compound	symmetry	case	experiment	functional	remark	result
SiGe	P3m1	under uniaxial strain of +3.6% in the [11-20] direction	-	GFN1-xTB (tight binding)	-	softest optical mode frequency at q = 0 (negative if unstable) 47.90 1/cm
In2PN	P3m1	under 3 GPa	-	DFT (PBE)	-	relative change in volume ΔV/V0 -3.540 %
Ta2Nb2CN3	P4/mmm	under 8 GPa	-	DFT (r2SCAN)	-	relative change in volume ΔV/V0 -2.253 %
SmY2O4Cl	P4/mmm	-	-	DFT (PBE)	-	V/N 17.6 Å3/atom
Sr2HfNbO6	P4/mmm	-	-	SCAN	-	theoretical band gap 0.00 eV
Au2BiInO4	P-3m1	-	-	DFT (r2SCAN)	-	E_form -0.93 eV per atom
SnSi7	P-43m	-	-	GW (G0W0 from PBE)	-	theoretical band gap 0.68 eV
SnPtSe4	-	ultrathin sheet	-	DFT (PBE)	-	ionisation energy 5.50 eV
xenotime-type scandium orthophosphate	-	(001) plane strained biaxially by +1%, remaining dimensions unchanged	-	DFT (LDA)	doubtful	electron band mass 2.16 m_0
hexagonal diamond Sn	P63/mmc	-3% biaxial strain in the (11-20) plane, other dimensions held	-	GFN1-xTB (tight binding)	-	E(ε) − E(0) 26.76 meV atom⁻¹; mean in-plane stress σ∥ (positive = tensile) -4.335 GPa
LGSe	P-6m2	-	LiGaSe2 (Pna21): density 4.24 g/cm³ (single crystal, calculated from X-ray cell)	PBE+D3(BJ)	-	volumetric mass density 4.062 g/cc; nearest-neighbor distance averaged over all atoms 2.441 Å; a-axis lattice constant 3.716 Å
Cu2InAlO4	P312	-	-	revPBE+D3	-	theoretical band gap 0.87 eV
PdFe	Pm-3m	-	-	PET-OMat-S (machine-learned potential)	not the ground state; without LO-TO splitting	maximum zone-center phonon frequency (no LO-TO splitting) 179 1/cm
LiLa2FeO6	R-3	(0001) biaxial strain, ε = -2.4%	-	hybrid DFT (HSE06)	-	theoretical band gap 2.56 eV
TiNbN2	P4/mmm	-	-	rev-vdW-DF2	-	density of states within about 0.2 eV of the Fermi energy 0.484 states/eV per atom; energy per atom referenced to the Pmm2 structure -102.5 meV atom⁻¹
BCT-zinc(II) oxide	-	-	ZnO (wurtzite, P63mc): Debye temperature 415.8 K (single crystal, 293 K, from elastic constants, ultrasonic pulse)	PET-MAD-S 1.6+D3(BJ) (machine-learned potential)	-	ΘD (elastic) 356.6 K
antimony	P63/mmc	-	-	DFT (r2SCAN)	-	density of states within about 0.2 eV of the Fermi energy 0.642 states/eV per atom; average Fermi velocity 11.46 10⁵ m/s
tungsten telluride	-	ultrathin sheet, biaxial in-plane strain ε = -1.5%	-	DFT (PBE)	-	density of states within about 0.2 eV of the Fermi energy 0.166 states/eV per atom; E(ε) − E(0) 7.095 meV atom⁻¹; avg. in-plane σ2D (tension > 0) -2.071 N/m
WSSe	-	ultrathin sheet, biaxial in-plane strain ε = +2.4%	-	DFT (PBE)	-	E(ε) − E(0) 17.09 meV atom⁻¹; avg. in-plane σ2D (tension > 0) 3.566 N/m
Fe3Co2Cu7	P-4m2	under 8 GPa	-	DFT (PBEsol)	-	density of states within about 0.4 eV of the Fermi energy 0.868 states/eV per atom; degree of spin polarisation around EF -61.34 %; maximum atom-resolved spin moment 2.536 μ_B
Pb2BiNbO6	Pmm2	in the Ba2BiNbO6 lattice	-	DFT (PBE)	-	electron band mass 0.46 m_0
Y4MgZnSe8	F-43m	under 0.5 GPa	-	HSE06@PBE	-	theoretical band gap 1.58 eV
HfTaAlC	P-3m1	-	-	DFT (PBEsol)	-	density of states within about 0.2 eV of the Fermi energy 0.308 states/eV per atom
Sr2SnTiO6	P4/mmm	under 3 GPa	-	DFT (PBEsol)	-	a-axis lattice constant 5.591 Å; lattice constant c 3.971 Å; volumetric mass density 5.857 g/cc; nearest-neighbor distance averaged over all atoms 2.118 Å; average nearest-neighbor distance at the 6-coordinate Sn site 2.013 Å